Computed values

Y5CuTe4 (space group I4/m), (110) surface, 13.4 Å film | HSE06 | work function: 3.44 eV
Bi$_{3}$InTe$_{4}$(100) (space group I4/mmm), 16.0 Å film | HSE03 | work function: 3.90 eV
CaYPd4Al2 (space group P-6m2), (11-20) surface, 6.5 Å film | HSE12s | work function: 3.68 eV
Co$_{5}$Mn(110) (space group P4/mmm), 6.9 Å film | HSE06 | work function: 4.06 eV
CaP$_{2}$Pd$_{4}$(001) (space group P4$_{2}$/mnm), 3.7 Å film | r2SCAN+D3(BJ) | work function: 3.93 eV
Ir$_{2}$Sc$_{4}$Si, (0001) surface slab, about 15 Å thick (on the ordered crystal's own axes), with Y for the outermost Sc | r²SCAN | work function: 2.33 eV
Au$_{3}$Pt(11$\bar{2}$0) (space group P$\bar{6}$m2), 8.4 Å film | SCAN+rVV10 | work function: 5.23 eV
Au$_{2}$BaInSn(100) (space group I$\bar{4}$m2), 4.6 Å film | TM | work function: 3.59 eV